Calculated properties

crystal, space group, case, functional, remark, result
Ag2CuSn, P21/m, "(010) surface, 6.9 Å film", RPBE, doubtful, density of states within about 0.2 eV of the Fermi level 0.326 states/eV per atom
CoCuAl₂ intermetallic, -, "(110) film, ≈10 Å thick, Al → In substitution at the outermost Al sites", PBE, -, density of states within about 0.2 eV of the Fermi level 0.529 states/eV per atom
L12 PdAu₃(111), "Pm3̄m, cubic", 9.3 Å thick film, PBEsol, doubtful, density of states within about 0.2 eV of the Fermi level 0.400 states/eV per atom
L10 NiPd(110), "P4/mmm, tetragonal", 3.8 Å thick film, PBEsol, -, density of states within about 0.2 eV of the Fermi level 1.655 states/eV per atom; spin polarisation near the Fermi level -72.34 %; largest spin moment on one atom 0.922 μB
orthorhombic tungsten molybdenum telluride WMoTe₄, "Pmn2₁, orthorhombic", "sheet, layer count 2", LDA, -, density of states within about 0.2 eV of the Fermi level 0.255 states/eV per atom
CePtSi2, Cmcm, "(001) surface, 8.5 Å film", PBE, doubtful, density of states within about 0.2 eV of the Fermi level 1.524 states/eV per atom; spin polarisation near the Fermi level 9.35 %
trigonal Ge₂Al₂Se₅, "P3̄m1, trigonal", -, r2SCAN, doubtful, density of states within about 0.2 eV of the Fermi level 0.020 states/eV per atom
hexagonal molybdenum carbide MoC(101̄0), "P6₃/mmc, hexagonal", 12.6 Å thick film, PBE, -, density of states within about 0.2 eV of the Fermi level 0.394 states/eV per atom
Sc₂PtZn intermetallic, -, "(110) film, ≈9 Å thick, Sc → Ta substitution at the outermost Sc sites", PBEsol, -, density of states within about 0.2 eV of the Fermi level 0.820 states/eV per atom
orthorhombic titanium vanadium oxide TiVO₄(010), "Cmmm, orthorhombic", 13.0 Å thick film, LDA, -, density of states within about 0.2 eV of the Fermi level 0.397 states/eV per atom; spin polarisation near the Fermi level 98.16 %; largest spin moment on one atom 1.017 μB
monoclinic niobium aluminum nitride Nb₂AlN₃(100), "C2/m, monoclinic", 9.3 Å thick film, PBEsol, -, density of states within about 0.2 eV of the Fermi level 0.349 states/eV per atom
FeS, P4/nmm, "sheet, 3 layers", r²SCAN+rVV10, doubtful, density of states within about 0.2 eV of the Fermi level 0.444 states/eV per atom